Simulation summary

Within HSE06 ΔSCF on r²SCAN+rVV10 geometries, a surface Hf atom (bonded to 7 O, and to F of the adsorbate; 3.7 Å below the adsorbate-free surface's top heavy atom) beside intact adsorbed ClF3 on amorphous HfO2 with a surface OH density of 6.7 nm⁻² (coverage 0.84 per nm²) (remark: its lab check passed, but had no case like this; one small patch, and a learned potential made the glass; at best metastable, as a reacted form is lower; less sure for a transition metal in a compound) is found to have a Hf 4f7/2 CLS relative to the substrate component of 0.60 eV.
Within r2SCAN meta-GGA, interstitial molecular O2 in low-density amorphous InGaZnO4 (ρ = 5.53 g/cm³) (charge 0, as a triplet O2 molecule, with O bonded to no metal, and O bonded to Zn at 2.28 Å) (remark: a learned potential made the glass) is found to have a length of the O-O bond of 1.219 Å, a highest harmonic vibrational frequency of the defect atoms (host fixed) of 1479 cm^-1 and an average Bader charge of those O atoms of -0.06 e.